Computed values

## Ni$_{2}$Si in Pnma, substitutional C on the Si site (C$_{Si}$)
LAK + defect scattering theory results
remark: not checked against measurements
residual resistivity in the dilute limit (averaged over directions): 15.4 μΩ cm per at.%

## H/Ge(111) at a coverage of one H on every top-layer Ge atom, etch step (*Ge)3GeH + HF(g) + HF(g) → (*Ge)3GeF + HF(g) + H2(g) (HF replacing H, with a second HF as the proton's relay), 1.25 nm² slab model
HSE06-D3(BJ)//r2SCAN+rVV10 with a ωB97M-V cluster correction results
remark: not checked against measurements
co-adsorption energy of both molecules before reaction (negative if bound): -0.43 eV
reaction energy (from the separated reactants to the separated products): -0.31 eV
reaction energy (from the separated reactants to the adsorbed products, before desorption): -0.77 eV
desorption energy of both gaseous products: 0.46 eV

## CsCl-type IrAl(110) with one surface Al vacancy per cell, simulation cell covering 101 Å² of surface
r2SCAN + Boltzmann transport results
remark: this method missed its lab check on pure metals; a wider cell would probably scatter more
diffuseness 1 - p of electron scattering (share of drift momentum lost, 0 if specular): 0.362
added resistivity times thickness per surface of a thick film (averaged over current directions): 15.71 μΩ cm nm
added resistivity times thickness per surface of a thick film (current along [001]): 9.42 μΩ cm nm
added resistivity times thickness per surface of a thick film (current along [1-10]): 21.80 μΩ cm nm
diffuse-scattering cross-section per defect: 11.5 Å²
rise in resistivity times thickness over the clean surface's, scaled to one defect per nm²: 5.01 μΩ cm nm

## low-density a-InGaZnO$_{4}$ model with ρ = 5.53 g·cm⁻³, Zn atom (bonded to 4 O; 3.97 Å from the defect) at an O vacancy (charge 0; the missing O was bonded to 2 In and 1 Ga; nearest metals Ga at 1.8 Å, In at 1.8 Å, In at 2.7 Å, Ga at 2.9 Å and Zn at 3.3 Å)
LAK on r2SCAN geometries results
remark: such values missed their lab check; a learned potential made the glass
quadrupole coupling C_Q of ⁶⁷Zn: -27.6 MHz

## isolated neutral Zn–Ba atom pair, most stable electronic state found, E = 0 for the dissociated atoms
scalar-relativistic Hartree-Fock results
remark: not checked against measurements
interaction energy (0.3 Å apart): 9917.3 eV
interaction energy (0.35 Å apart): 6696.2 eV
interaction energy (0.4 Å apart): 4688.9 eV
interaction energy (0.45 Å apart): 3289.9 eV
interaction energy (0.5 Å apart): 2364.9 eV
interaction energy (0.6 Å apart): 1321.5 eV

## beta-Si$_{3}$N$_{4}$ in P6$_{3}$/m, substitutional Re on the Si site (Re$_{Si}$)
r2SCAN with HSE06 band edges results
remark: spin-orbit coupling matters here, and is left out; less sure for a partly filled d or f shell; an unsure finite-size correction; the host's gap may be too narrow
transition level above valence band (-1/-3): 4.53 eV
transition level below conduction band (-1/-3): 1.24 eV
transition level above valence band (-3/-4): 4.80 eV
transition level below conduction band (-3/-4): 0.97 eV

## isolated neutral Sr–Bi atom pair, energetically lowest electronic state obtained
scalar-relativistic r2SCAN results
energy of the next electron configuration found above the lowest (1.3 Å apart): 0.05 eV
energy of the next electron configuration found above the lowest (1.4 Å apart): 0.41 eV
energy of the next electron configuration found above the lowest (1.5 Å apart): 0.82 eV
energy of the next electron configuration found above the lowest (2.2 Å apart): 0.93 eV
energy of the next electron configuration found above the lowest (2.4 Å apart): 0.26 eV
energy of the next electron configuration found above the lowest (2.6 Å apart): 0.25 eV

## non-crystalline In–Ga–Zn oxide with [In]:[Ga]:[Zn] = 2:1:2, H atom (neighbours Zn at 1.67 Å (which has 3 O), Zn at 1.71 Å (3 O); nearest O at 2.78 and 2.84 Å) at an O vacancy holding one H (charge +1; as H on metal; the missing O was bonded to 1 In, 1 Ga and 2 Zn; nearest metals Zn at 2.0 Å, Zn at 2.0 Å, Ga at 2.2 Å, In at 2.9 Å and Zn at 3.1 Å)
LAK on r2SCAN geometries results
remark: such values missed their lab check, which had only other elements; a learned potential made the glass; includes a lasting rearrangement of the glass; the sign means little, as η is near 1
quadrupole coupling C_Q of ²H: 0.044 MHz
field-gradient asymmetry η: 0.96

## the reaction AlH(N(CH3)2)2* → Al(N(CH3)2)2* + H* on Al/Sc-terminated Al3Sc(111)
rev-vdW-DF2 results
remark: this method missed its lab check
activation barrier from the adsorbed reactant: 0.38 eV
energy of the transition state relative to the gas-phase reactant: -1.73 eV

## zinc-blende GaP in F-43m, Hf on Ga's site
r2SCAN with HSE06 band edges + a polaron self-interaction correction results
remark: a charge may not be stable; such peaks were too low in GaN; this method missed its lab check on levels
emission peak if radiative (hole capture at charge 0): 1.38 eV

## beta-Ga2O3 in C2/m, Tc on Ga's site, on the Ga site with 6 O neighbours at a mean 2.00 Å, net spin 3 μB at charge +1 and 2 μB at charge 0
DD-r2SCAN results
transition level above valence band (+1/0): 4.28 eV
transition level below conduction band (+1/0): 1.26 eV

## H$_{2}$O$_{2}$ + SiF$_{3}$(SiH$_{2}$OH) → H$_{2}$O + SiF$_{3}$(OSiH$_{2}$OH) (in water), 1 M undissociated species in pure water, implicit solvent only
LC-ωPBE-D3(BJ)/SMD//B3LYP-D4 results
remark: checked against only a few measurements
Gibbs energy of reaction at 25 °C: -559.6 kJ/mol

## AlN (10-10) facet with one Al–NH$_{2}$ bond per top Al and one N–H bond per top N, reaction NH2* + H2S → SH* + NH3 (surface group's replacement), lateral cell size 0.93 nm²
RPBE//r2SCAN+rVV10 results
remark: not checked against measurements
adsorption energy before reaction (negative if bound): 0.04 eV
reaction energy (from the separated reactants to the separated products): -0.11 eV
reaction energy (from the separated reactants to the separated products, at the best site found): -0.27 eV
reaction energy (from the separated reactants to the adsorbed products, before desorption): -0.14 eV
desorption energy of the gaseous product: 0.02 eV

## non-crystalline In–Ga–Zn oxide with [In]:[Ga]:[Zn] = 1:3:2, Ga atom (with a share of the trapped electrons; neighbours O at 1.87, 1.89 and 1.94 Å; nearest metal Ga at 2.48 Å; 1.52 Å from the defect) at an O vacancy holding one H (charge -1; as H on metal; the missing O was bonded to 1 In and 2 Ga; nearest metals Ga at 1.5 Å, Ga at 1.7 Å, In at 2.7 Å, Zn at 3.1 Å and In at 3.5 Å)
r2SCAN results
remark: a learned potential made the glass; metals trap two of the electrons, and in HSE06 such forms are almost never as stable as charge +1
gain of s electrons in the atom's sphere (relative to the same atom without the defect): 0.09

## non-crystalline In–Ga–Zn oxide with [In]:[Ga]:[Zn] = 1:1:4, In atom (neighbours O at 2.09, 2.10, 2.11, 2.16 and 2.22 Å; nearest metal Zn at 2.98 Å; 4.83 Å from the defect) at an O vacancy (charge +1; the missing O was bonded to 1 Ga and 2 Zn; nearest metals Ga at 1.8 Å, Zn at 2.0 Å, Zn at 2.3 Å, Zn at 3.1 Å and Zn at 3.1 Å)
HSE06 on r2SCAN geometries results
remark: not checked against measurements; a learned potential made the glass; this method's Ga and In couplings were 30 to 70% too small in two measured radicals; the isotropic part lacks core polarization; this form is never the stable one in HSE06
isotropic ¹¹⁵In hyperfine coupling: 98.0 MHz
principal ¹¹⁵In hyperfine value (smallest in size): 95.0 MHz
principal ¹¹⁵In hyperfine value (middle in size): 96.0 MHz
principal ¹¹⁵In hyperfine value (largest in size): 104 MHz

## cubic Y$_{2}$O$_{3}$ in Ia-3, substitutional F on the O site (F$_{O}$), charge +1, atom: Y with 5 O at 2.19 to 2.31 Å and 1 F at 2.39 Å, 2.4 Å from the defect
r2SCAN results
Bader charge of Y (ground state): 2.21 e
change in the Bader charge of Y (from the perfect crystal): 0.01 e

## the gas-phase dissociative electron attachment e⁻ + Cl2O → ClO⁻ + Cl
ωB97M-V//ωB97X-D3(BJ) results
remark: not checked against measurements
thermochemical threshold energy at 0 K: -0.74 eV

## 4H-SiC in P63mc, Ga on Si's site next to interstitial O, 4H polytype, charge +1, Cs symmetry, local vibrational mode: the highest of 3, mainly a stretch of C-O
RPBE at r2SCAN's lattice results
harmonic wavenumber: 1306 cm-1

## zinc-blende BP, substitutional O on the P site (O$_{P}$), uncharged, spin moment 1 μ$_{B}$ per defect, 1e20 defects per cm³
HSE06 (partly with r2SCAN force constants) + T-matrix and Boltzmann transport results
remark: the same calculation in r2SCAN missed its lab check; leaves out scattering by the defect's spin or reorientation; from a small supercell, whose images affect the defect strongly
lattice thermal conductivity at 300 K (free paths limited by boundaries to 20 nm): 29.3 W/(m K)
lattice thermal conductivity at 300 K (free paths limited by boundaries to 100 nm): 72.0 W/(m K)
lattice thermal conductivity at 300 K (free paths limited by boundaries to 1000 nm): 146 W/(m K)

## non-crystalline In–Ga–Zn oxide with [In]:[Ga]:[Zn] = 3:1:1, Zn atom (bonded to 4 O; 2.56 Å from the defect) at an O vacancy holding two H (charge +2; as one H on metal and a hydroxyl; the missing O was bonded to 1 In and 3 Zn; nearest metals In at 2.0 Å, Zn at 2.1 Å, Zn at 2.3 Å, Zn at 2.8 Å and Zn at 3.1 Å)
r2SCAN results
remark: not checked against measurements; a learned potential made the glass; without the cell's charged background, about 0.2 eV higher per unit of positive charge; with the core hole its sign may differ
initial-state Zn 1s binding-energy shift (relative to its element's mean in the defect-free film): 0.34 eV
initial-state Zn 1s binding-energy shift (relative to the same atom without the defect): 0.37 eV

## clean InP (110), reaction Mg(C5H5)2(g) → MgC5H5* + C5H5* (dissociative adsorption; MgC5H5 goes to the P atom and C5H5 to the In atom) at two bonded surface atoms (bare In and bare P), lateral cell area of 1.47 nm²
ωB97M-V//r2SCAN+rVV10 results
remark: not checked against measurements
adsorption energy before reaction (negative if bound): -1.29 eV
reaction energy (from the separated reactants to the product): -0.87 eV

## cubic CeO$_{2}$, substitutional As on the Ce site (As$_{Ce}$)
DD-RSH-CAM results
remark: this method missed its lab check on levels
emission width at 300 K (hole capture at charge 0): 0.66 eV

## reaction MoH(NH2)Cp2* → Mo(NH2)Cp2* + H* on Mo/N-terminated β-Mo2N(001)
harmonic transition-state theory on optB88-vdW//rev-vdW-DF2 results
remark: the same calculation in rev-vdW-DF2 missed its lab check on barriers
log10 of the forward rate constant in s⁻¹ (200 °C): 8.9
log10 of the forward rate constant in s⁻¹ (300 °C): 9.6
log10 of the forward rate constant in s⁻¹ (400 °C): 10.1
log10 of the backward rate constant in s⁻¹ (300 °C, per site at unit coverages): 10.1

## a free-standing (110) film of 8 cation layers cut from monoclinic (P21/c) HfO2, with 1 × (O replaced by NH) on each face per 38 Å² cell
LDA on r2SCAN+rVV10 geometries results
remark: not checked against measurements
surface energy (mean of both faces, relative to the crystal and free NH3 and H2O at 0 K): 2.16 J/m²
energy relative to the bulk monoclinic (P21/c) phase and free NH3 and H2O at 0 K: 637.7 meV per cation
energy change from the bare film (per O replaced by NH, taking up NH3 and giving off H2O, negative if favorable): 1.038 eV